Simulation summary

crystal & symmetry & method & elastic shear modulus [GPa] & E-modulus [GPa] & Poisson's ratio (μ) & mass density [g/cc] & bulk modulus of elasticity [GPa] & universal anisotropy index (5G_V/GR + KV/KR − 6) & observed \\
\hline
Pt3Si & C2/m & r²SCAN & 63.1 & 173 & 0.37 & 17.1 & 217 & 0.35 & density = 17.56 g/cm³ (α, low-temperature, GePt3 type) \\
TiCoCuGa & F-43m & r²SCAN & 74.2 & 192 & 0.30 & 7.73 & 156 & 1.6 & - \\
BaBr2·2H2O & C2/c & r²SCAN & 13.4 & 34.6 & 0.29 & 3.83 & 27.9 & 0.79 & density = 3.7 g/cm³ (298 K) \\
MnAu2Zn5 & I4/mmm & r²SCAN & 38.6 & 103 & 0.34 & 10.8 & 107 & 1.1 & - \\
NaRh(CO3)2 & R-3 & r²SCAN & 43.4 & 110 & 0.26 & 3.96 & 67.2 & 2.2 & - \\
Mg7Ga & I4/mmm & r²SCAN & 23.5 & 59.6 & 0.27 & 2.33 & 42.5 & 0.41 & - \\
MgMnV2O6 & Cm & r²SCAN+U & 50.3 & 134 & 0.33 & 3.66 & 127 & 0.90 & - \\
Re4Si7 & Cm & r²SCAN & 183 & 438 & 0.19 & 10.4 & 236 & 0.09 & - \\